DFT results

According to r2SCAN+rVV10, a restructured bare (001) surface of monoclinic HfO2 following uptake of 11.4 HCl per nm² (surface unit cell of 1.05 nm²) (remark: a rebuilt layer, which a real surface needn't reach; from a provisional projection) has an initial-state average ICOHP of the back bonds to Hf left unbroken, for surface O that gains 1 added H neighbors of -5.83 eV and a mean ICOHP of remaining oxygen–hafnium back bonds after the modification at surface O attached to 1 added H of -4.48 eV.